{"formula": "rhombohedral CNbSSc", "sg": "R3m, rhombohedral", "xc": "PET-OMAD-S (machine-learned potential)", "remark": "without LO-TO splitting", "highest-frequency Γ mode without LO–TO splitting [cm-1]": 556}
{"formula": "hexagonal ClSbSn2", "sg": "P-6m2, hexagonal", "xc": "PBEsol", "formation energy per atom [eV/atom]": -0.3}
{"formula": "hexagonal ScY", "sg": "P-6m2, hexagonal", "case": "under biaxial strain of -1.2% in the (0001) plane", "xc": "PET-MAD-S 1.6 (machine-learned potential)", "mean atomic volume [Å³ per atom]": 29}
{"formula": "tetragonal BiHSr2", "sg": "P4/mmm, tetragonal", "xc": "PET-MAD-S 1.6 (machine-learned potential)", "lowest q = 0 optical phonon frequency ν_opt (minus sign if imaginary) [cm-1]": 49.64}
{"formula": "Al2PAs", "sg": "P-4m2", "xc": "LDA", "calculated band-gap energy [eV]": 1.2}
{"formula": "tetragonal Ba2O6ScTa", "sg": "P4/mmm, tetragonal", "xc": "SevenNet-l3i5 (machine-learned potential)", "remark": "without LO-TO splitting", "highest-frequency Γ mode without LO–TO splitting [cm-1]": 716}
{"formula": "orthorhombic Fe2Tm3Zn2", "sg": "Pnma, orthorhombic", "xc": "PBE", "mean atomic volume [Å³ per atom]": 20}
{"formula": "CuAu-ordered AsGa2P", "xc": "PBE+rVV10L", "remark": "without LO-TO splitting", "highest-frequency Γ mode without LO–TO splitting [cm-1]": 336}
{"formula": "monoclinic Au2Ni5", "sg": "C2/m, monoclinic", "case": "under biaxial strain of -1% in the (001) plane", "xc": "EAM (force field)", "strain energy per atom [meV/atom]": 1.214, "average in-plane stress (σ_xx + σ_yy)/2 (tensile > 0) [GPa]": -1.595}
{"formula": "cubic EuO", "sg": "Fm-3m, cubic", "observed": "ordered moment = 6.9 μB (rock salt, for Eu)", "xc": "PBE+U", "largest atomic spin magnetic moment [Bohr magnetons]": 6.847}
{"formula": "orthorhombic CdPb3S6Sn2", "sg": "Cmmm, orthorhombic", "case": "under biaxial strain of -1.5% in the (100) plane", "xc": "r2SCAN", "mean atomic volume [Å³ per atom]": 24}
{"formula": "Ni3Pd", "sg": "C2/m", "xc": "EAM (force field)", "remark": "without LO-TO splitting", "highest-frequency Γ mode without LO–TO splitting [cm-1]": 288}
{"formula": "TaSe2", "sg": "R-3m", "case": "on the lattice of TaS2", "xc": "vdW-DF2", "lowest q = 0 optical phonon frequency ν_opt (minus sign if imaginary) [cm-1]": 132.8}
{"formula": "rock-salt SnSb", "sg": "Fm-3m", "xc": "revTPSS", "formation energy per atom [eV/atom]": -0.1}
{"formula": "hexagonal TeZn", "sg": "P6_3mc, hexagonal", "case": "under uniaxial strain of +1% in the [0001] direction", "observed": "unstrained TeZn (cubic, F-43m): band gap = 2.26 eV (300 K)", "xc": "LDA", "calculated band-gap energy [eV]": 1.2}
{"formula": "LaOH", "sg": "Fddd", "case": "at 9 GPa", "xc": "r2SCAN", "calculated smallest direct gap [eV]": 2.586}